Computed values

DFT (PBEsol) run on quartz-type GeO2 (remark: doubtful) finished: mean distance to the nearest neighbour = 1.752 Å, shortest distance from Ge to another atom = 1.752 Å
DFT (PBE) run on tetragonal Sr2CdAlBi4 in I-4m2, #119, in the Sr2CdInBi4 lattice finished: mean distance to the nearest neighbour = 3.274 Å, mean distance from the Al site to its 12 nearest neighbours = 3.419 Å
DFT (PBEsol) run on cubic MgAuF3 in Pm-3m, #221, in the MgHgF3 lattice finished: mean distance to the nearest neighbour = 2.161 Å, mean distance from the Au site to its 12 nearest neighbours = 2.822 Å
DFT (PBE) run on GeBi2Te4, two-dimensional structure, biaxial strain ε_∥ = +3% finished: mean distance to the nearest neighbour = 3.067 Å, height between the outermost atoms = 11.02 Å, shortest distance from Te to its first shell of neighbours = 2.897 Å, longest distance from Te to its first shell of neighbours = 3.377 Å